DFT results

Calculations on ordered Mg₀.₂₅Cd₀.₅Zn₀.₂₅Te (Cm) (uniaxially strained by +1% along [001], zero transverse strain) with DFT (LDA) yield a directionally averaged hole effective mass (harmonic mean) of 0.180 m₀.
Calculations on Cs₆Se₆SnZn (Cm) with DFT-PBE (remark: doubtful) yield a directionally averaged hole effective mass (harmonic mean) of 5.362 m₀.
Calculations on ordered In₀.₈Al₀.₂P (Cm) (uniaxial strain ε = -2.25% along [010]) with DFT-PBEsol yield a directionally averaged hole effective mass (harmonic mean) of 0.176 m₀, a strain energy per atom of 3.748 meV per atom and a uniaxial stress σ (positive in tension) of -2.189 GPa.
With rVV10, we obtain for Ge₂O₅Sc₂ (P-3m1) a directionally averaged hole effective mass (harmonic mean) of 1.825 m₀.